First-principles data

trigonal NbWSSe3 (P3m1), neutral V_Nb center, 24-atom cell by r2SCAN+D3(BJ) -> density of states within about 0.4 eV of the Fermi level 0.283 states/eV per atom
trigonal magnesium cadmium zinc oxide (MgCd2Zn3O6) (P3m1), Ag_Zn center (site 2 of 3), 1 in 9 by MACE-MPA-0 (machine-learned potential) -> substitution energy 3.31 eV
rhombohedral ordered Sn0.25Si0.75 (11-20) (R3m), 4.1 Å film, hydrogen-capped by HSE06@PBE -> theoretical smallest direct gap 2.696 eV
TaMo (Cmmm), (010) surface, 7.0 Å film by MACE-MPA-0 (machine-learned potential) -> surface energy 2.72 J/m2
tetragonal intermetallic Ag6InSn (P4/mmm), neutral In_Ag center (next to 8 Ag and 4 In), 32-atom cell by PBE (remark: doubtful) -> density of states within about 0.4 eV of the Fermi level 0.294 states/eV per atom
fct CoPt (101), 10.9 Å film by EAM (force field) -> surface energy 2.41 J/m2
1T-niobium diselenide, 2D sheet, 1 layer by PBE+D3(BJ) -> formation energy -0.70 eV/atom
monoclinic calcium cadmium chloride (CaCdCl4) (C2/m) by PBE+D3(BJ) -> mean spacing of the layers 5.775 Å
CaMn2P2 (P-3m1), (11-20) surface, 5.6 Å film by r2SCAN -> magnetic moment 1.24 μB/atom
hexagonal intermetallic Mn3Sn (P6_3/mmc) by optB86b-vdW (remark: doubtful) -> density of states within about 0.2 eV of the Fermi level 0.952 states/eV per atom, spin polarisation near the Fermi level 4.86 %
orthorhombic gallium aluminum phosphide (Ga2AlP3) (Imm2), (100)-oriented surface, 7.7 Å film by HSE06@PBE -> theoretical band gap 2.01 eV
rhombohedral ordered NaO3I0.75Br0.25 (R3) by MACE-MPA-0 (machine-learned potential) -> transverse speed of sound in a polycrystal 1.941 km/s, elastic Debye temperature 251.2 K